Calculated properties

BiAlRhO6 (P-31c) / DFT-r2SCAN / resistivity–mean free path product along the worst axis 60.7 ×10⁻¹⁶ Ω m² / current spin polarisation P -79 %
SrSnBi (Cm) / r²SCAN+rVV10 / N(EF) with SOC 0.27 per eV per atom
TiSnGeO6 (P-31c), Mössbauer signal from 119Sn nuclei / DFT-r2SCAN / chemical isomer shift of tin relative to SnO2 or CaSnO3 0.02 mm/s / Sn quadrupole splitting 0.10 mm/s / Vzz(Sn) -1.15 ×10²¹ V/m² / quadrupole asymmetry parameter for tin 0.00
CsRb2SrCl5 (Immm) / r²SCAN+rVV10 / Vzz(Cs) 3.09 ×10²¹ V/m² / quadrupole asymmetry parameter for cesium 0.99 / magnitude of CQ(Cs) 0.256 MHz / frequency of the uppermost Cs NQR line 0.049 MHz / Vzz(Rb) -3.31 ×10²¹ V/m² / quadrupole asymmetry parameter for rubidium 0.33
Co6NiPd (C2/m) / DFT-r2SCAN / volume per atom 11.4 Å3/atom
NbMn6Ge6 (P6/mmm) / DFT-r2SCAN / volume per atom 13.9 Å3/atom
SrMgTe2 (Pnma) / r²SCAN+rVV10 / Te 5s orbital occupancy per atom 1.8 / occupied Te 5s band center relative to the valence band maximum -10.10 eV / Te 5p orbital occupancy per atom 5.4 / occupied Te 5p band center relative to the valence band maximum -1.61 eV
Cs3RbNa2Bi2 (P3m1) / r²SCAN+rVV10 / electron effective mass in the ab plane 0.13 m_0 / electron effective mass along the c axis 0.20 m_0